Calculated properties

Mg4CuGa (space group I422) by HSE06 -> volume 19.4 Å³/atom